r2SCAN+rVV10 predicts that single Re atom on freestanding pristine monolayer 1H-MoSe2 (where the atom settles on the sheet) has a Bader charge of Re of 0.43 e, a Hirshfeld moment of Re of 1.97 μB, a net spin moment of 3 μB, a shortest Re-Se distance of 2.34 Å and a shortest Re-Mo distance of 2.67 Å. r2SCAN gives Re_Ta substitutional defect in amorphous Ta4N5 (mean of the per-site values) (remark: a learned potential made the glass) a Bader charge of Re of 1.02 e, a Bader volume of Re of 14.9 Å³, a magnetic moment of Re of 0.0 μB and a distance from Re to its nearest atom of 2.07 Å. r2SCAN+rVV10 gives single Re atom on freestanding single-vacancy (SV) graphene, one C atom removed (where the atom settles on the sheet) a Bader charge of Re of 1.00 e, a Hirshfeld moment of Re of 0.77 μB, a net spin moment of 1 μB and a shortest Re-C distance of 1.89 Å. r2SCAN+rVV10 gives single Re atom on S-deficient freestanding monolayer 1H-MoS2, two neighbouring S atoms removed from the top surface (adsorbed state for incidence from below) a Bader charge of Re of 0.71 e, a Hirshfeld moment of Re of 1.00 μB, a net spin moment of 1 μB, a shortest Re-S distance of 2.21 Å and a shortest Re-Mo distance of 2.97 Å.